DFT results

## trigonal Cs3Bi2I6Cl3 in P-3m1, (0001) face
r2SCAN+rVV10 results
specific surface energy: 0.1 J m⁻²

## monoclinic Li5Ti3O8 in C2
r2SCAN results
formation energy: -2.9 eV atom⁻¹

## tetragonal Cd2GaPN4 in I-4
a search for surface states (r2SCAN) results
remark: may differ on a face or cut of like energy
calculated extent of unoccupied surface states into the band gap: 0.03 eV
calculated extent of occupied surface states into the band gap: 0.45 eV
calculated total in-gap energy width of surface states: 0.48 eV

## monoclinic Ca2MgWO6 in P21/c, (111) face
r2SCAN results
specific surface energy: 1.3 J m⁻²

## monoclinic Rb2Ti2O5 in C2/m
r2SCAN+U results
formation energy: -2.9 eV atom⁻¹

## tetragonal Bi2Mn2O7 in I-42d
r2SCAN results
magnetic moment: 0.0 μB/atom

## rhombohedral Ba3Yb4O9 in R3
r2SCAN results
ρ_calc: 7.94 g/cm^3
energy above the lowest-energy combination of other phases: 0 meV atom⁻¹
E_coh: 5.71 eV atom⁻¹
DOS at the Fermi level: 0.00 per eV per atom

## CaCu16Cd7Sn8S32 in I-42m
r2SCANh results
magnetic moment: 0.0 μB/atom

## tetragonal HoNi4In6 in I-42m
r2SCAN results
K0: 99 GPa

## rhombohedral Li7TaO6 in R3
r2SCAN results
magnetic moment: 0.0 μB/atom

## Ga7AlAs8 in F-43m, Zn on Al's site
a hydrogen-like model (on r2SCAN's band mass) results
remark: a hydrogen-like estimate
acceptor transition level relative to the valence band maximum: 0.04 eV
distance of the deepest charge transition level from the closer band edge: 0.04 eV

## orthorhombic MnCoSi
r2SCAN results
magnetic moment: 1.3 μB/atom

## hexagonal Ta3GeC2 in P63/mmc, (10-11) face
r2SCAN results
specific surface energy: 1.9 J m⁻²

## Zr4GaC3 in P63/mmc, (0001) surface
RPBE results
hydrogen adsorption energy calculated with the RPBE functional: -1.20 eV

## monoclinic SrWN3 in P21/c
HSE06 results
magnetic moment: 0.0 μB/atom

## monoclinic GdScGe2O7 in C2
r2SCAN results
K0: 131 GPa